Computed values

PET-OMat-S (machine-learned potential) run on Na₂Li₂SeTe [P4mm] finished: elastic constant C44 = 17.36 GPa, Poisson's ratio (Hill average) = 0.235, longitudinal speed of sound in a polycrystal = 3.869 km/s, transverse speed of sound in a polycrystal = 2.278 km/s, elastic Debye temperature = 264.9 K
DFT (PBEsol) run on SnFCl [P4/nmm] (remark: without LO-TO splitting) finished: highest zone-center phonon = 281 cm⁻¹